compound, space group, functional, remark, mean electron mass [electron masses]
Ba2ZnNSb, P21/m, WC, -, 0.62
strontium calcium oxide (SrCa4O5), C2/m, r2SCAN+D3(BJ)-ATM, doubtful, 0.55